- low-density a-InGaZnO4 model with ρ = 5.53 g·cm⁻³, O atom (bonded to 5 Zn at 2.00 to 2.31 Å), pristine, quenched model 4: HSE06 on r²SCAN geometries (remark: such values missed their lab check; a learned potential made the glass) nuclear quadrupole coupling constant C_Q of ¹⁷O 2.87 MHz